DFT results

When the reaction MoF6* → MoF5* + F* on Mo(110) precovered with 7.1 F per nm² (1.12 nm² cell) is calculated with optB88-vdW//rev-vdW-DF2 (remark: the same calculation in rev-vdW-DF2 missed its lab check on clean surfaces' barriers; the layer rearranges into a higher form than its reference, and a lower one may exist; it may split as it lands; no saddle, as the path falls straight to the products; further bonds break past the saddle), the proposed-path peak energy vs. separately adsorbed products is 1.54 eV.